Formula & Space group & System & Functional & Remark & Energy of formation [eV] \\
\hline
ordered Ni$_{2}$Ge$_{0.5}$Si$_{0.5}$ & P4mm & neutral vacant Ni site (5-fold site), relative to the pure elements, supercell of 24 atoms & DFT-LDA & doubtful: it includes the strain energy of another functional's geometry & 1.08 \\